[B2GP-PLYP-D3(BJ)//ωB97X-D3(BJ)] CFClI + F⁺ + 2e⁻ channel in the electron ionization of gas-phase CF2ClI (remark: this method's mean absolute error is over its lab check's limit): reaction threshold energy from thermochemistry at 0 K = 22.06 eV
[LAK] rutile NbO2 (P42/mnm), r2SCAN structure (remark: the lattice has imaginary phonons at 295 K in one or more functionals): vF (Fermi-surface average) = 4.88 ×10⁵ m/s
[scalar-relativistic r²SCAN] an isolated pair of neutral K and Sc atoms, lowest electronic state found: E(next) − E(lowest) for the electron configurations found at R = 0.2 Å = 0.53 eV, E(next) − E(lowest) for the electron configurations found at R = 0.25 Å = 0.03 eV, E(next) − E(lowest) for the electron configurations found at R = 0.3 Å = 0.23 eV, E(next) − E(lowest) for the electron configurations found at R = 0.35 Å = 0.02 eV, E(next) − E(lowest) for the electron configurations found at R = 0.45 Å = 0.91 eV, E(next) − E(lowest) for the electron configurations found at R = 0.5 Å = 0.14 eV
[detailed balance with unit sticking on rev-vdW-DF2] HCl adsorbed on the Ni/Si-terminated NiSi(111) surface (remark: this method missed its lab check on binding energies): log10 k_des (s⁻¹) at 200 °C = 11.5, log10 k_des (s⁻¹) at 300 °C = 11.9, log10 k_des (s⁻¹) at 400 °C = 12.1
[rev-vdW-DF2] cyclic C(CC)CCH(O)CHCHCH adsorbed on the Mo(111) surface: shortest C-Mo distance (adsorbate C, surface Mo) = 2.05 Å, shortest O-Mo distance (adsorbate O, surface Mo) = 1.91 Å, max. C-C bond length (adsorbate) = 1.53 Å, r(C–O) within the adsorbate = 1.41 Å
[PBE0-D3(BJ)/SMD//B3LYP-D4] Si-Si oxidation step for Si in HF/H2O2/H2O solution (cluster model: SiH(SiH3)2-SiH3), 3 additional explicit water molecules, 1 M preassociated etchant, stepwise oxidation (remark: this method missed its lab check): Δ‡G at 25 °C (greatest increase from the reactants or any preceding local minimum) = 112.4 kJ/mol, base-10 logarithm of the per-bond Eyring rate in s⁻¹ at 25 °C and a pre-associated etchant concentration of 1 mol L⁻¹ = -6.9
[DFT (r2SCAN)] non-crystalline In–Ga–Zn oxide with [In]:[Ga]:[Zn] = 2:3:1, Zn atom (bonded to 5 O at 1.97 to 2.31 Å), defect-free, melt-quenched sample 1 (remark: such values missed their lab check; a learned potential made the glass): QCC C_Q for Zn-67 = -17.5 MHz, electric field gradient asymmetry parameter = 0.15
[transition-state theory on HSE06-D3(BJ)//r²SCAN+rVV10 (no better than guessing on published processes)] wurtzite CoO(0001) with 5.7 bridging OH per nm² (a model of cobalt's native oxide) versus amorphous SiO2 with 4.1 OH per nm², initial uptake of HfCl4 after the inhibitor butanethiol (100 Pa; a layer with a one-molecule gap in each cell wherever it stays), precursor partial pressure 10 Pa (remark: r2SCAN+rVV10 missed its lab check on sticking probabilities; first steps on ideal surfaces, not a film's selectivity; one patch of a glass that a learned potential made; the limits are for a further step that takes 1 s or no time; the slab has a lower form; this approach missed its lab check on selectivity; uptake on oxidised Co is rough): lower limit of log10 of the uptake rate on oxidised Co over that on SiO2 at 150 °C = -7.1, log10 of the oxidized-Co/SiO2 uptake rate ratio, upper limit, at 150 °C = 0.0
[rev-vdW-DF2] Ti(CH2)Cl3 adspecies on the Al termination of Al3Ti(110) (remark: this method missed its lab check; some starts fell apart, so it may be short-lived): formation energy taking Ti(s), CH4(g), HCl(g) and H2(g) as the reference states = -4.58 eV
[r²SCAN+rVV10] EtCOOH adsorbed on bare NiAl(110), molecular adsorption, coverage 1.08 nm⁻² (remark: this method missed its lab check): E_ads (negative for stable adsorption) = -1.01 eV
[DFT (r2SCAN)] hydrogen interstitial defect in amorphous In-Ga-Zn oxide of metal composition In:Ga:Zn = 4:1:1, charge +1, H bonded to an O whose In neighbours lie at 2.17, 2.24, 2.33 Å, next O at 2.25 Å from the H (remark: a learned potential made the glass; this method's wavenumbers just missed their lab check): harmonic wavenumber of the O–H stretching mode = 3544 cm⁻¹, interatomic distance of the O–H bond = 0.977 Å, Bader net charge on hydrogen = 0.60 e
[BEEF-vdW on rescaled rev-vdW-DF2 geometries] outward diffusion of O at the Al/Rh-terminated RhAl(110) surface, the most weakly bound atom of an adsorbed layer of 5.3 O atoms/nm² (4 per cell), with the others left on the surface, from its most stable site up to 2.15 Å deep to that on the surface (remark: not checked against measurements): energy barrier for the entire pathway, neglecting zero-point vibrational energy = 0.12 eV
[ωB97M-V//ωB97X-D3(BJ)] gaseous CH2NHMe, name: methylaminomethyl radical: adiabatic ionisation energy = 5.81 eV
[RPBE//rev-vdW-DF2] the reaction SiH2* → SiH* + H* on Si-terminated C54-TiSi2(111) (remark: not checked against measurements): reaction energy with each species adsorbed separately = 0.04 eV
[one-shot HSE06 on r²SCAN+rVV10 orbitals and geometries] polar o-phase (Pca21) HfO2 (011) film with 8 layers of metal ions and vacuum on both sides, P ∥ c, 1 × (O → NH) per face, 37 Å² cell (remark: not checked against measurements; it may have no barrier to the lower form; sensitive to the arrangement of H; only metastable; the k-mesh can miss a band edge): Eea relative to the bulk conduction-band edge (positively polarised face) = 0.04 eV, electron affinity (EA) based on the bulk conduction band edge, on the face with negative polarisation charge = 1.32 eV
[DFT (r2SCAN)] non-crystalline In–Ga–Zn oxide with [In]:[Ga]:[Zn] = 4:2:3, O atom (neighbours In at 2.07 Å (which has 5 O), In at 2.09 Å (4 O), In at 2.20 Å (6 O); 2.55 Å from the defect) at an O vacancy holding one H (charge +1; as H on metal; the missing O was bonded to 3 In; nearest metals In at 2.1 Å, In at 2.2 Å, In at 2.4 Å, In at 3.1 Å and In at 3.2 Å) (remark: such values missed their lab check; a learned potential made the glass): NQCC C_Q for ¹⁷O = 6.38 MHz, electric field gradient asymmetry parameter = 0.67
[HSE06 ΔSCF on r²SCAN+rVV10 geometries] NH2- and NH-covered beta-phase Si3N4(0001) (6.0 and 6.0 per nm², respectively), Ga atom (in CH5GaN; bonded to N and C, and to 2 N of the surface) of the adsorbed product of the step N-GaMe2* + NH3 → N-GaMe(NH2)* + CH4 (earlier: GaMe3 binds at N-H and loses Me as CH4), adsorption density 0.67 nm⁻² (remark: not checked against measurements; the product may have lower forms): Ga 2p3/2 binding energy shift relative to Ga bonded to 3 C in gas-phase trimethylgallium = -2.41 eV
[r²SCAN+rVV10] CoCl2(10-14), reaction Co* + pyridine(g) → Co(py)* (py = pyridine) at a top Co atom (originally bonded to 5 Cl), periodic surface cell, 1.49 nm² in area (remark: not checked against measurements): reaction energy of the ligand's uptake = -1.29 eV
[detailed balance with unit sticking on optB88-vdW//rev-vdW-DF2] Al(N(CH3)2)3 on the Al termination of Al3Ta(110) (remark: the same calculation in rev-vdW-DF2 missed its lab check on binding energies): log10 k_des (s⁻¹) at 200 °C = -11.2, log10 k_des (s⁻¹) at 300 °C = -5.8, log10 k_des (s⁻¹) at 400 °C = -2.1
[DFT (r2SCAN)] zinc-blende AlAs, silicon-on-aluminum substitution (SiAl), global-minimum configuration found for each charge state (remark: not checked against measurements): elastic dipole P at charge +1, Fermi level at the valence band maximum, with Pij = P δij (positive for expansion of the host) = -1.9 eV
[r²SCAN+rVV10] lone Mn atom on a substrate-free pristine 1T-SnS2 single layer, activated state for permeation through the membrane: vertical distance from the sheet midplane = 0.12 Å, Bader partial charge of manganese = 0.85 e, site-projected moment of Mn (Hirshfeld scheme) = 3.53 μ_B, total spin magnetic moment = 3 μ_B, nearest-neighbour Mn–S distance = 2.19 Å, nearest-neighbour Mn–Sn distance = 2.52 Å
[ωB97X-D3(BJ)] gaseous HfCp2Br2, name: dibromobis(cyclopentadienyl)hafnium: charge on the Hf atom from Hirshfeld population analysis (HPA) = 0.48 e, Hirshfeld charge per Cp ligand = 0.01 e, Hirshfeld atomic charge of each Br = -0.25 e
[PBE0-D3(BJ)/SMD//B3LYP-D4] the aqueous oxidation of the Si-Si bond of Si(OSiH3)(SiH3)2-SiH3 (a cluster model of silicon under its native oxide) by HO2⁻, 3 further explicit waters, etchant at 1 mol/L, multistep oxidation (remark: this method missed its lab check; the change with temperature is unreliable; rough, as its top isn't a saddle): log10 of the Eyring rate constant per bond (s⁻¹) at 80 °C and 1 M etchant = 7.3
[transition-state theory on rev-vdW-DF2//r²SCAN+rVV10] bare Ir(111), reaction aniline → NHPh* + H* (by N-H scission), 1.02 nm² cell, gas at 10 Pa (remark: this method missed its lab check on sticking probabilities): Arrhenius activation energy of the surface reaction starting from the adsorbed state at 250 °C = 0.79 eV, log10 k_fwd (k_fwd in s⁻¹, adsorbed reactant) at 250 °C = 5.6, log10 of the reverse rate constant in s⁻¹ at 250 °C = 9.6, log10 of the reaction probability per surface collision at 250 °C = 0.0
[r²SCAN+rVV10] periodic bulk crystal of ZrF4 (C2/c), etch reaction ZrF4(s) + Hhfac(g) → ZrF3(hfac)(g) + HF(g): overall reaction energy per removed atom = 2.51 eV
[HSE06-D3(BJ)//r²SCAN+rVV10 with a CCSD(T) cluster correction] (0001) face of alpha-quartz SiO2 bearing 9.7 geminal silanols per square nanometer, etch step (*O)2SiF2 + SF4(g) → (*O)SiF3 + *OSF3 (SF4 breaking the Si-O back bond), simulation box with 1.44 nm² in-plane area (remark: r2SCAN+rVV10 missed its lab check on barriers): activation barrier relative to the adsorbed reactants = 2.44 eV, ΔETS vs. isolated reactants = 1.95 eV, back-reaction barrier = 0.38 eV
[rev-vdW-DF2//r²SCAN+rVV10] Cu(100), with half a layer of Cl in fourfold hollows (c(2×2)), H2 adsorbed, 1.01 nm² cell (remark: not checked against measurements): molecular adsorption energy, E(surface + molecule) − E(surface) − E(molecule) = -0.05 eV
[DFT (r2SCAN)] Ce-doped polar orthorhombic HfO2 (Pca2₁) with Ce on 3.12% of cation sites, zero stress, single Hf31CeO64 SQS, homogeneous polarization switching via the tetragonal phase (remark: not checked against measurements): transition-state energy for polarization switching, relative to the initial polar state = 77.6 meV per formula unit, energy of the switched state referenced to the as-built state, dopants staying on the same sites = -0.1 meV per formula unit, Psp (half the switching charge along c) = 50.9 μC/cm2
[r²SCAN+rVV10] non-polar orthorhombic (Pbcn) HfO2 with Al on 6.25% of the cation sites, Sc on 6.25% of the cation sites and compensating vacancies on 3.12% of the O sites, stress-free, one quasi-random Hf28Al2Sc2O62 cell (remark: not checked against measurements): relative energy with respect to the ferroelectric Pca2_1 phase = 48.7 meV per formula unit
[PBE0-D3(BJ)/SMD//B3LYP-D4] the aqueous cleavage of the Si-N bond of Si(OH)3-NH2 (a cluster model of silicon nitride) by water (helped by F⁻), 3 further explicit waters, etchant at 1 mol/L, an alternative to the lowest path found, associative path (remark: this method missed its lab check; ωB97M-V's Si-N barriers are far below those from measured etch rates): Δ‡G at 25 °C (greatest increase from the reactants or any preceding local minimum) = 50.6 kJ/mol
[CCSD(T)//ωB97X-D3(BJ)] electron-impact ion-pair formation from gas-phase In(OH2) giving H2O⁺ + In⁻ (remark: not checked against measurements; an atom's spin-orbit lowering may be too small): reaction threshold energy from thermochemistry at 0 K = 12.34 eV
[PBE0-D3(BJ)//ωB97X-D3(BJ)] I atom elimination from CaI2 upon gas-phase electron capture to leave the CaI⁻ anion (remark: not checked against measurements): reaction threshold energy from thermochemistry at 0 K = 2.36 eV